Simulation summary

When the reaction Ti(C2H4)(CH3)Cl2* → Ti(CH3)Cl2* + C2H4* on Al-terminated Al3Ti(110) is calculated with harmonic transition-state theory on optB88-vdW//rev-vdW-DF2 (remark: the same calculation in rev-vdW-DF2 missed its lab check on barriers), the log10(kf/s⁻¹) at 200 °C is 7.9, the log10(kf/s⁻¹) at 300 °C is 8.9, the log10(kf/s⁻¹) at 400 °C is 9.5 and the log10 of the reverse rate coefficient in s⁻¹ per surface site at 300 °C, for unit coverages of the reacting species is 12.2. We ran harmonic transition-state theory on rev-vdW-DF2 on the reaction NHNH* → NHN* + H* on Mo(111) (remark: this method missed its lab check on barriers) and found that its log10(kf/s⁻¹) at 200 °C is 7.9, its log10(kf/s⁻¹) at 300 °C is 8.8, its log10(kf/s⁻¹) at 400 °C is 9.4, its log10 of the reverse rate coefficient in s⁻¹ per surface site at 300 °C, for unit coverages of the reacting species is 3.0 and its reactive sticking coefficient at 300 °C (log10) is 0.0.